{"compound": "CoGa3O6", "space_group": "P21/m", "method": "r²SCAN+U", "formation enthalpy [eV per atom]": -1.91}
{"compound": "rhombohedral NiKP₃O₉", "space_group": "#146", "method": "r²SCAN+U+rVV10", "formation enthalpy [eV per atom]": -2.31}
{"compound": "hexagonal lithium magnesium nitride (Li₄MgN₂)", "space_group": "#186", "method": "r2SCAN", "formation enthalpy [eV per atom]": -0.57}
{"compound": "cubic thorium hafnium oxide (Th₃HfO₈)", "space_group": "#221", "method": "r²SCAN+rVV10", "formation enthalpy [eV per atom]": -4.05}